DFT results

Q: What does r²SCAN give for Ac2MgZrO6 (space group P21/c)?
A: The formation energy is -3.59 eV/atom.

Task: estimate the r²SCAN result for orthorhombic ordered Hf0.75Zr0.125Ti0.125 (space group Amm2).
Answer: formation energy 0.02 eV/atom